DFT results

Within DFT-LDA, a slab model of the (111) surface of Au (ca. 12 Å thick, outermost gold exchanged for iron) is found to have a mean distance to the nearest neighbour of 2.665 Å, a height between the outermost atoms of 8.778 Å and a distance from a replaced site to the nearest atom of the rest of the film of 2.615 Å.
the (110) Heusler FeCo₂In surface (film thickness 8.3 Å) was studied in DFT (PBEsol), where its mean distance to the nearest neighbour equals 2.424 Å, its distance between the film's outermost nuclei equals 7.102 Å and its shortest distance between two atoms equals 2.347 Å.
the (111) Cs₂TeCl₆ surface (space group Fm3̄m) (film thickness 17.4 Å) was studied in DFT-LDA, where its mean distance to the nearest neighbour equals 2.757 Å, its distance between the film's outermost nuclei equals 14.54 Å and its shortest distance between two atoms equals 2.532 Å.
the (111) body-centered cubic Mo surface (film thickness 6.3 Å) was studied in DFT (PBEsol), where its mean distance to the nearest neighbour equals 2.593 Å, its distance between the film's outermost nuclei equals 5.014 Å and its shortest distance between two atoms equals 2.507 Å.